Calculations on tetragonal Ag₅Cu₂ (space group I4/mmm) with MACE-MPA-0 (machine-learned potential) yield an elastic modulus C44 of 47.11 GPa, a νH of 0.357, a polycrystalline longitudinal sound velocity of 3.643 km/s, a shear sound speed (polycrystalline) of 1.719 km/s and a Debye characteristic temperature from elastic data of 227.0 K.
With rMS-RPBEl, we obtain for rhombohedral In₃Al₂P₂Sb₃ (space group R3m) a volume of 29.6 A^3/atom.